DFT results

Q: What does TM give for HfSnPtSe6 (R3)?
A: The electron effective mass is 1.13 m_e.

Task: estimate the hybrid DFT (HSE06) result for Cu2GaMnSe4 (Fmm2).
Answer: largest spin moment on one atom 4.315 μB

Q: What does DFT-PBEsol give for LiOsP2O6 (R3m)?
A: The largest spin moment on one atom is 1.860 μB.

In experiments on unstrained La2Sn2O7 (cubic, Fd-3m), the optical gap is 3.93 eV (hydrothermal powder, 13 nm crystallites, from absorption edge, UV-vis diffuse reflectance).
Q: What does hybrid DFT (HSE06) give for La2Sn2O7 (Fd-3m) (+3% uniaxial strain along [110], other dimensions held)?
A: The calculated band gap is 4.1 eV.

Q: What does hybrid DFT (HSE06) give for sodium oxide (Pnma)?
A: The calculated band gap is 3.4 eV.

Task: estimate the DFT (r2SCAN) result for RbBiSTe (R3m).
Answer: bulk modulus 33 GPa

Task: estimate the DFT (r2SCAN) result for TiAg₂Al (Fm3̄m).
Answer: density of states within about 0.2 eV of the Fermi level 0.506 states/eV per atom, mean Fermi velocity 4.347 10⁵ m/s, shear modulus (Hill average) 31.04 GPa, Young's modulus (Hill average) 86.08 GPa, elastic constant C11 133.6 GPa and elastic constant C12 123.2 GPa

Task: estimate the WC result for LaLuPBi (R3m).
Answer: density of states within about 0.2 eV of the Fermi level 0.220 states/eV per atom and mean Fermi velocity 5.562 10⁵ m/s

Q: What does GLLB-SC give for YAuOS (Cmme) (-1% biaxial strain in the (001) plane)?
A: The hole mass (harmonic mean over directions) is 0.358 m_e.

As measured, AgIn2 (I4/mcm) has a = 6.883, c = 5.615 Å (CuAl2 type).
Q: What does DFT (r2SCAN) give for phi-AgIn₂ (remark: doubtful: the k-mesh, or the interpolation on it, may be too coarse)?
A: The lattice constant a is 6.854 Å and the lattice constant c is 5.733 Å.

Task: estimate the DFT (r2SCAN) result for RbBeSb (P6₃/mmc).
Answer: hole mass (harmonic mean over directions) 0.280 m_e, shear modulus (Hill average) 24.09 GPa, Young's modulus (Hill average) 57.93 GPa, elastic constant C11 90.79 GPa and elastic constant C12 21.70 GPa

Task: estimate the MS-B86bl result for BaP₂O₄H₄ (Ccce) (under uniaxial strain of +1% in the [001] direction, other dimensions fixed).
Answer: electron effective mass 0.74 m_e